* zinc-blende CdO: MACE-MPA-0 (machine-learned potential) ΔE$_{f}$ -1.1 eV per atom; vs expt.: CdO (Fm-3m): formation enthalpy -63 kcal/mol (291 K)
* (11$\bar{2}$0) InGaAlP$_{3}$ surface (P3m1, no. 156), 4.0 Å film: HSE03 valence band maximum below the vacuum level 6.0 eV
* β-Sn (I41/amd), (110) surface, 10.3 Å film: DFT (PBEsol) (remark: doubtful) DOS within ~0.2 eV of E$_{F}$ 0.624 states/eV per atom
* TaW$_{2}$N$_{3}$ (P$\bar{6}$m2, no. 187), $\mathrm{C_{N}}$ center (next to 6 W), 1 in 12: rVV10 DOS within ~0.4 eV of E$_{F}$ 0.427 states/eV per atom